Relaxed structures from a DFT study of N on Si's site at the C core of the 30° Shockley partial in SiC (F-43m)

They can include metastable forms and reference structures, such as a clean host or a free molecule. Learned potentials proposed many of the starting structures, and made any amorphous part.

The defect in the dipole's cell (C288NSi287, charge +1), relaxed in r2SCAN:
576
Lattice="16.4965 -15.1155 0.7512 15.6266 15.1155 -0.6638 0 0 12.3218" pbc="T T T"
C 9.607 7.215 -0.273
Si 20.34 5.348 -0.168
C 20.322 7.23 -0.173
Si 11.403 7.847 -0.19
Si 22.091 7.863 -0.228
C 11.425 9.742 -0.169
C 16.85 2.197 -0.056
Si 13.277 2.831 -0.094
Si 18.617 2.831 -0.081
C 13.221 4.71 -0.144
C 18.571 4.715 -0.125
Si 15.005 5.339 -0.123
C 14.988 7.224 -0.133
Si 16.769 7.853 -0.129
C 16.777 9.74 -0.104
Si 13.221 10.368 -0.108
Si 18.555 10.366 -0.124
C 18.584 12.253 -0.07
C 13.272 12.26 -0.037
Si 15.072 12.898 -0.018
Si 11.625 0.333 0.085
C 13.495 -2.832 0.172
Si 20.632 -2.189 0.178
C 9.844 -0.251 0.241
C 22.521 -5.339 0.317
C 24.323 -2.764 0.333
Si 9.955 -2.219 0.27
Si 8.249 -4.812 0.369
Si 24.316 -4.686 0.387
C 8.266 -2.984 0.363
C 6.465 -5.383 0.452
Si 4.72 -2.228 0.545
Si 26.151 -2.176 0.652
C 4.788 -0.336 0.674
C 31.691 -0.321 0.844
Si 3.077 0.317 0.752
Si 29.933 0.317 0.896
C 3.244 2.209 0.912
C 26.305 -0.287 0.954
Si 5.053 2.827 0.966
Si 26.523 2.894 1.136
C 5.098 4.712 1.054
C 7.549 -0.368 1.185
C 26.544 4.767 1.169
Si 6.904 5.303 1.185
Si 8.709 7.864 1.24
C 8.798 1.926 1.303
C 24.751 2.347 1.256
C 10.502 4.656 1.326
Si 22.993 5.388 1.286
C 22.982 7.259 1.295
N 8.925 0.331 1.36
Si 10.569 2.755 1.385
Si 21.271 2.845 1.4
C 15.903 4.712 1.425
C 21.234 4.73 1.364
Si 12.306 5.316 1.379
Si 17.68 5.343 1.415
C 12.297 7.21 1.363
C 17.662 7.229 1.406
Si 14.09 7.846 1.404
Si 19.438 7.859 1.378
C 14.106 9.737 1.431
C 19.444 9.748 1.398
Si 15.895 10.369 1.447
C 23.087 -0.311 1.49
Si 19.599 0.32 1.55
C 14.178 2.196 1.471
C 19.514 2.205 1.464
Si 15.953 2.828 1.472
C 15.94 12.26 1.508
Si 17.727 12.896 1.496
C 12.513 -0.322 1.62
C 17.84 -0.318 1.582
Si 14.278 0.313 1.582
Si 24.728 0.527 1.591
C 14.404 -12.902 1.692
Si 16.186 -12.271 1.671
C 16.231 -10.381 1.731
Si 18.016 -9.754 1.741
Si 16.219 -4.719 1.74
C 16.169 -2.833 1.69
Si 12.608 -2.209 1.711
Si 17.941 -2.203 1.684
Si 12.689 -9.736 1.779
C 12.688 -7.853 1.798
C 18.03 -7.864 1.765
Si 14.463 -7.231 1.766
Si 19.818 -7.238 1.799
C 14.443 -5.345 1.755
C 19.81 -5.347 1.78
Si 10.885 -4.737 1.818
Si 21.598 -4.715 1.828
C 10.85 -2.846 1.788
C 21.556 -2.826 1.763
Si 7.414 -2.257 1.841
Si 23.335 -2.161 1.784
C 23.418 -7.901 1.917
Si 9.134 -7.248 1.897
C 9.122 -5.374 1.909
C 25.221 -5.339 1.963
Si 5.593 -4.742 2.006
C 5.63 -2.845 2.032
Si 27.027 -4.731 2.111
Si 5.846 0.312 2.116
C 27.068 -2.837 2.187
Si 28.886 -2.217 2.262
C 2.204 -0.324 2.276
Si 0.45 0.316 2.325
C 29.034 -0.323 2.414
Si 27.299 0.323 2.503
C 5.989 2.165 2.501
C 27.379 2.225 2.645
C 7.829 4.609 2.742
Si 25.659 5.385 2.731
Si 7.819 2.672 2.771
Si 23.89 2.947 2.824
C 23.875 4.801 2.815
Si 9.606 5.302 2.838
C 9.608 7.211 2.805
C 22.162 2.224 2.94
C 13.216 4.702 2.938
Si 20.342 5.351 2.912
C 14.988 7.223 2.947
C 20.324 7.234 2.907
Si 11.402 7.847 2.89
Si 22.093 7.87 2.851
C 11.421 9.744 2.911
Si 22.223 0.331 3.04
C 11.482 2.178 2.967
C 16.854 2.198 3.023
Si 13.27 2.82 2.991
Si 18.619 2.832 2.999
C 18.573 4.717 2.954
Si 15.003 5.336 2.958
Si 16.771 7.854 2.951
C 16.783 9.743 2.975
Si 13.217 10.369 2.973
Si 18.564 10.373 2.956
C 13.263 12.262 3.045
C 18.614 12.266 3.005
C 15.184 -0.32 3.127
C 20.484 -0.311 3.118
Si 11.588 0.314 3.121
Si 16.943 0.313 3.109
Si 15.061 12.897 3.063
C 17.063 -12.903 3.2
Si 18.856 -12.273 3.211
C 13.507 -2.838 3.248
C 18.852 -2.832 3.249
Si 15.271 -2.206 3.218
Si 13.529 -12.265 3.252
C 13.566 -10.374 3.304
C 18.905 -10.383 3.281
Si 20.699 -9.762 3.335
Si 15.345 -9.748 3.281
C 15.352 -7.859 3.303
Si 17.134 -7.234 3.302
C 11.783 -5.355 3.343
C 17.118 -5.346 3.289
Si 13.551 -4.723 3.296
Si 18.9 -4.719 3.304
Si 9.947 -2.252 3.321
Si 20.628 -2.196 3.264
C 9.821 -0.368 3.28
C 10.03 -7.864 3.41
C 20.721 -7.867 3.352
Si 11.801 -7.236 3.351
Si 22.517 -7.246 3.427
C 22.523 -5.336 3.396
C 24.332 -2.754 3.409
C 6.457 -5.366 3.533
Si 8.216 -4.739 3.452
Si 24.319 -4.682 3.465
C 8.185 -2.811 3.456
Si 4.781 -2.227 3.621
Si 26.181 -2.188 3.729
C 4.976 -0.335 3.708
Si 3.156 0.309 3.803
C 31.661 -0.322 3.928
C 26.421 -0.319 4.046
Si 29.91 0.318 3.986
Si 24.774 0.526 3.956
C 3.264 2.201 3.985
Si 5.069 2.816 4.048
C 5.106 4.707 4.125
Si 26.537 2.902 4.221
C 24.781 2.341 4.342
C 26.549 4.772 4.251
Si 6.912 5.296 4.251
Si 8.71 7.865 4.316
C 8.746 2.114 4.407
C 10.517 4.684 4.409
C 21.232 4.73 4.444
Si 22.991 5.391 4.372
C 12.302 7.218 4.443
C 22.98 7.259 4.374
C 14.179 2.194 4.549
C 19.51 2.205 4.545
Si 10.552 2.793 4.471
Si 21.267 2.846 4.483
C 15.902 4.71 4.505
Si 12.311 5.328 4.462
Si 17.678 5.339 4.495
C 17.657 7.223 4.487
Si 14.093 7.849 4.484
Si 19.431 7.85 4.459
C 14.109 9.739 4.509
C 19.43 9.731 4.482
Si 15.896 10.369 4.525
C 23.196 -0.275 4.595
Si 14.28 0.31 4.642
Si 19.587 0.319 4.64
Si 15.953 2.826 4.552
C 15.941 12.26 4.581
Si 17.728 12.897 4.566
C 12.519 -0.331 4.667
C 17.832 -0.318 4.668
C 14.396 -12.901 4.773
Si 16.18 -12.269 4.752
C 16.228 -10.379 4.812
Si 18.014 -9.75 4.822
C 18.03 -7.86 4.845
Si 14.464 -7.229 4.849
C 14.442 -5.344 4.839
Si 16.218 -4.718 4.822
C 10.859 -2.86 4.848
C 16.167 -2.832 4.773
C 21.573 -2.812 4.843
Si 12.611 -2.215 4.778
Si 17.938 -2.203 4.767
Si 8.895 0.272 4.831
Si 12.692 -9.733 4.862
C 12.689 -7.851 4.882
Si 19.819 -7.234 4.879
C 19.813 -5.342 4.861
Si 10.887 -4.746 4.887
Si 21.604 -4.707 4.907
Si 23.364 -2.143 4.871
C 23.421 -7.905 4.987
Si 9.133 -7.251 4.958
C 9.123 -5.381 4.955
C 25.22 -5.337 5.042
Si 5.572 -4.766 5.101
C 5.58 -2.896 5.148
Si 7.335 -2.295 5.108
Si 27.025 -4.73 5.196
C 27.063 -2.837 5.28
Si 28.88 -2.211 5.35
C 2.211 -0.321 5.318
Si 0.454 0.316 5.38
Si 5.717 0.296 5.372
C 29.009 -0.316 5.517
Si 27.252 0.336 5.603
C 5.955 2.18 5.6
C 7.334 -0.487 5.695
C 27.378 2.231 5.731
C 7.809 4.667 5.84
Si 25.654 5.388 5.812
Si 7.789 2.763 5.862
Si 23.895 2.906 5.893
C 23.878 4.779 5.89
Si 9.606 5.322 5.919
C 9.609 7.225 5.885
Si 22.09 7.859 5.932
C 11.496 2.183 6.042
C 22.159 2.225 6.015
C 13.222 4.709 6.017
C 18.57 4.713 6.036
Si 15.004 5.338 6.038
Si 20.339 5.346 5.993
C 14.987 7.223 6.028
C 20.32 7.226 5.988
Si 11.406 7.853 5.97
Si 16.767 7.85 6.032
C 11.426 9.746 5.991
Si 18.548 10.362 6.037
Si 22.256 0.342 6.103
C 16.85 2.197 6.105
Si 13.272 2.826 6.069
Si 18.616 2.83 6.08
C 16.773 9.737 6.056
Si 13.222 10.37 6.052
C 18.571 12.248 6.089
C 13.272 12.261 6.123
Si 15.071 12.898 6.141
C 15.164 -0.319 6.212
C 20.499 -0.305 6.182
Si 11.664 0.302 6.202
Si 16.931 0.312 6.192
C 17.065 -12.903 6.273
Si 13.528 -12.265 6.336
Si 18.858 -12.273 6.285
C 13.496 -2.833 6.333
C 18.854 -2.83 6.329
Si 15.263 -2.204 6.301
Si 20.632 -2.19 6.339
C 9.972 -0.37 6.27
C 13.566 -10.373 6.387
C 18.907 -10.383 6.356
Si 20.703 -9.765 6.411
Si 15.345 -9.747 6.363
C 15.353 -7.858 6.385
C 20.722 -7.869 6.43
Si 11.795 -7.231 6.434
Si 17.134 -7.233 6.383
C 11.773 -5.348 6.429
C 17.119 -5.344 6.37
Si 13.545 -4.72 6.379
Si 18.902 -4.717 6.384
Si 9.984 -2.259 6.397
C 10.021 -7.851 6.491
Si 22.518 -7.249 6.503
C 22.522 -5.34 6.474
Si 8.25 -4.818 6.528
Si 24.317 -4.685 6.546
C 8.272 -2.995 6.523
C 24.323 -2.764 6.493
C 6.462 -5.39 6.613
Si 4.705 -2.233 6.708
Si 26.152 -2.175 6.813
C 4.735 -0.336 6.82
Si 3.047 0.321 6.905
C 31.689 -0.321 7.003
C 26.306 -0.286 7.115
Si 29.932 0.318 7.056
C 3.237 2.212 7.072
Si 5.053 2.825 7.13
C 5.098 4.715 7.214
Si 26.523 2.895 7.297
C 26.543 4.768 7.331
Si 6.902 5.322 7.341
C 7.367 -0.503 7.423
C 24.751 2.348 7.417
Si 22.993 5.387 7.447
Si 8.71 7.873 7.399
C 8.783 2.145 7.465
Si 10.564 2.813 7.54
C 10.525 4.701 7.486
C 21.234 4.728 7.525
Si 12.315 5.336 7.54
C 12.305 7.224 7.524
C 22.981 7.257 7.456
Si 19.432 7.849 7.539
C 14.176 2.196 7.633
C 19.513 2.204 7.625
Si 15.95 2.826 7.633
Si 21.27 2.844 7.561
C 15.902 4.71 7.587
Si 17.677 5.339 7.576
C 17.657 7.223 7.567
Si 14.094 7.852 7.565
C 14.108 9.741 7.592
C 19.431 9.731 7.559
Si 15.894 10.369 7.607
C 17.835 -0.318 7.747
C 23.088 -0.312 7.651
Si 8.992 0.274 7.729
Si 14.273 0.312 7.746
Si 19.596 0.319 7.712
C 15.937 12.26 7.669
Si 17.722 12.895 7.657
Si 16.185 -12.271 7.831
Si 17.939 -2.203 7.847
C 12.515 -0.322 7.786
Si 24.728 0.528 7.752
C 14.403 -12.901 7.853
C 16.231 -10.38 7.891
Si 18.016 -9.753 7.902
Si 12.688 -9.734 7.943
C 18.031 -7.863 7.925
Si 14.462 -7.228 7.93
C 14.441 -5.342 7.92
C 19.81 -5.347 7.941
Si 16.217 -4.717 7.903
C 16.166 -2.831 7.854
C 21.557 -2.826 7.924
Si 12.605 -2.207 7.874
Si 23.335 -2.161 7.945
C 12.686 -7.849 7.963
Si 19.819 -7.238 7.959
Si 10.883 -4.733 7.983
Si 21.599 -4.716 7.988
C 10.85 -2.848 7.951
Si 7.356 -2.305 8.003
C 23.417 -7.888 8.075
Si 9.133 -7.248 8.058
C 9.121 -5.377 8.071
C 25.222 -5.333 8.123
Si 5.574 -4.765 8.168
C 5.59 -2.892 8.196
Si 27.028 -4.727 8.271
C 27.069 -2.834 8.348
Si 5.795 0.275 8.274
Si 28.888 -2.216 8.423
C 2.194 -0.325 8.439
Si 0.445 0.316 8.488
C 29.036 -0.322 8.576
Si 27.3 0.323 8.665
C 5.987 2.155 8.659
C 27.38 2.226 8.806
Si 7.807 2.755 8.918
C 7.812 4.665 8.918
Si 25.659 5.387 8.894
Si 23.89 2.948 8.986
C 23.875 4.802 8.976
Si 9.606 5.324 8.996
C 9.609 7.227 8.966
Si 22.093 7.867 9.012
C 11.479 2.187 9.125
C 22.162 2.224 9.101
C 13.218 4.707 9.098
C 18.572 4.715 9.116
Si 15.003 5.337 9.119
Si 20.342 5.349 9.073
C 14.988 7.224 9.108
C 20.323 7.231 9.068
Si 11.405 7.855 9.051
Si 16.77 7.852 9.112
C 11.423 9.75 9.073
C 16.78 9.741 9.137
Si 13.219 10.372 9.135
Si 18.559 10.367 9.117
Si 22.223 0.331 9.201
C 16.851 2.197 9.185
Si 13.265 2.823 9.15
Si 18.617 2.831 9.16
C 13.264 12.264 9.207
C 18.604 12.26 9.167
Si 15.062 12.898 9.226
C 15.171 -0.318 9.299
C 20.483 -0.312 9.279
Si 11.578 0.31 9.3
Si 16.935 0.312 9.275
C 17.06 -12.903 9.361
Si 13.53 -12.265 9.413
Si 18.853 -12.273 9.37
C 18.905 -10.383 9.442
Si 15.345 -9.748 9.442
C 13.499 -2.831 9.419
C 18.851 -2.832 9.41
Si 15.265 -2.203 9.383
Si 20.629 -2.196 9.425
C 9.79 -0.339 9.384
C 13.566 -10.374 9.465
Si 20.699 -9.761 9.495
C 15.353 -7.859 9.464
C 20.721 -7.866 9.514
Si 11.797 -7.227 9.517
Si 17.134 -7.233 9.463
C 11.777 -5.34 9.515
C 17.118 -5.345 9.45
Si 13.547 -4.716 9.462
Si 18.901 -4.719 9.465
Si 9.938 -2.214 9.482
C 10.029 -7.861 9.573
Si 22.517 -7.243 9.589
C 22.523 -5.334 9.558
Si 8.215 -4.736 9.614
Si 24.32 -4.68 9.627
C 8.179 -2.815 9.613
C 24.332 -2.753 9.571
C 6.455 -5.372 9.694
Si 4.768 -2.243 9.781
Si 26.182 -2.187 9.891
C 4.956 -0.35 9.876
Si 3.15 0.304 9.967
C 31.664 -0.322 10.094
Si 29.912 0.318 10.15
Si 24.775 0.526 10.117
C 3.259 2.198 10.144
C 26.422 -0.318 10.207
Si 5.063 2.812 10.196
C 5.102 4.706 10.287
Si 26.538 2.902 10.383
C 26.55 4.773 10.412
Si 6.902 5.309 10.42
C 8.744 2.135 10.549
C 24.781 2.342 10.503
Si 22.991 5.392 10.534
C 22.981 7.262 10.537
Si 8.709 7.868 10.481
Si 10.55 2.806 10.623
Si 21.267 2.847 10.644
C 10.516 4.693 10.568
C 21.233 4.731 10.606
Si 12.312 5.332 10.62
C 12.303 7.221 10.604
C 17.658 7.224 10.648
Si 14.094 7.851 10.645
Si 19.432 7.85 10.62
C 19.431 9.732 10.643
C 14.177 2.196 10.711
C 19.51 2.205 10.706
Si 15.952 2.826 10.712
C 15.902 4.71 10.667
Si 17.678 5.339 10.656
C 14.109 9.74 10.671
Si 15.897 10.37 10.686
C 15.943 12.261 10.745
Si 17.731 12.896 10.73
C 17.831 -0.318 10.829
C 23.197 -0.275 10.756
Si 14.261 0.313 10.82
Si 19.587 0.319 10.801
C 14.397 -12.901 10.935
Si 16.181 -12.27 10.913
C 16.167 -2.832 10.935
Si 12.598 -2.202 10.95
Si 17.938 -2.203 10.928
C 12.481 -0.319 10.86
C 16.229 -10.38 10.973
Si 18.014 -9.751 10.983
Si 12.692 -9.732 11.023
C 18.031 -7.86 11.006
C 12.69 -7.85 11.043
Si 14.464 -7.229 11.01
Si 19.82 -7.234 11.04
C 14.443 -5.343 11
C 19.814 -5.342 11.022
Si 16.218 -4.718 10.983
C 10.834 -2.812 11.028
C 21.574 -2.812 11.004
Si 23.364 -2.143 11.033
Si 8.903 0.291 10.953
Si 9.134 -7.246 11.12
C 9.121 -5.373 11.12
Si 10.877 -4.718 11.06
Si 21.605 -4.707 11.07
C 23.418 -7.897 11.159
C 25.22 -5.336 11.206
Si 5.575 -4.765 11.259
C 5.585 -2.893 11.308
Si 7.341 -2.29 11.257
Si 27.026 -4.729 11.358
C 27.063 -2.837 11.442
Si 28.88 -2.211 11.512
C 2.224 -0.323 11.491
Si 0.461 0.315 11.548
Si 5.729 0.292 11.52
C 29.01 -0.316 11.68
C 7.368 -0.463 11.836
Si 27.252 0.336 11.765
C 5.944 2.174 11.752
C 27.379 2.23 11.893
Si 7.767 2.727 11.992
C 7.811 4.641 12.013
Si 25.655 5.389 11.973
Si 23.895 2.906 12.054
C 23.879 4.78 12.051
Si 9.602 5.307 12.081
C 11.501 2.195 12.2
C 22.159 2.226 12.176
C 20.501 -0.305 12.342
Si 22.257 0.342 12.264
C 17.067 -12.905 12.436
Si 18.86 -12.276 12.446
C 15.165 -0.319 12.373
Si 16.932 0.312 12.352
Si 13.528 -12.266 12.497
C 13.567 -10.375 12.546
C 18.907 -10.386 12.518
Si 15.345 -9.748 12.523
C 15.354 -7.86 12.544
Si 17.135 -7.233 12.543
C 17.12 -5.345 12.53
Si 13.546 -4.719 12.539
Si 18.902 -4.718 12.545
C 18.855 -2.83 12.488
Si 15.263 -2.204 12.461
Si 20.7 -9.766 12.572
C 20.721 -7.87 12.593
Si 11.795 -7.229 12.593
C 11.773 -5.343 12.588
C 10.021 -7.849 12.652
Si 22.516 -7.248 12.671
